adsorbed CHF3 on hydroxylated bixbyite-type Y2O3(111), 3.1 bridging OH/nm², molecular adsorption, coverage 0.52 nm⁻² by r2SCAN+rVV10 → d_min(F_ads-Y_surf) 2.73 Å, largest change in C-F bond length on adsorption 0.028 Å, largest change in C-H bond length on adsorption -0.001 Å